Simulation summary

- Li4CuAt5 [R3m]: HSE theoretical minimum vertical gap between the valence and conduction bands 2.47 eV, theoretical band gap in the presence of spin-orbit coupling 1.80 eV, theoretical smallest same-k valence-to-conduction gap with SOC 1.80 eV
- Sm2Zn(SO4)2(TeO3)2 [P-1]: HSE (remark: 4f levels left out) theoretical minimum vertical gap between the valence and conduction bands 5.96 eV, theoretical band gap in the presence of spin-orbit coupling 5.80 eV, theoretical smallest same-k valence-to-conduction gap with SOC 5.92 eV
- Sr3GaRhO6 [R-3c, rhombohedral]: HSE theoretical minimum vertical gap between the valence and conduction bands 4.00 eV, theoretical band gap in the presence of spin-orbit coupling 3.89 eV
- Ho2CuB8O16 [Pbam, orthorhombic]: HSE (remark: 4f levels left out) theoretical minimum vertical gap between the valence and conduction bands 4.69 eV
- C16H12Cl2OS [P2_1, monoclinic]: HSE theoretical minimum vertical gap between the valence and conduction bands 2.28 eV, theoretical band gap in the presence of spin-orbit coupling 2.15 eV
- CaLa2HfO6 [R3, rhombohedral]: HSE theoretical minimum vertical gap between the valence and conduction bands 6.17 eV, theoretical band gap in the presence of spin-orbit coupling 6.05 eV, theoretical smallest same-k valence-to-conduction gap with SOC 6.16 eV
- NaLiOsBr6 [P-31c]: HSE theoretical minimum vertical gap between the valence and conduction bands 1.33 eV
- RbAc2AlS5 [I4/mcm, tetragonal]: r²SCAN+rVV10 theoretical minimum vertical gap between the valence and conduction bands 2.21 eV, theoretical band gap in the presence of spin-orbit coupling 2.22 eV